First-principles data

We ran r2SCAN with HSE06 band edges on the point defect F_O in yavapaiite-type BaSn(PO₄)₂ (4i site at (0.31, 0, 0.88), under the growth conditions most favorable for the defect) and found that its formation energy with the Fermi level at midgap is 0.17 eV.
When monoclinic GeTaF₇ [P2₁/m] is calculated with r2SCAN+rVV10, the energy cost of exfoliation per unit area (ΔE_exf) is 23.3 meV/Å^2, the E_exfoliation is 61 meV/atom and the exfoliation energy without layer relaxation is 29.0 meV/Å^2.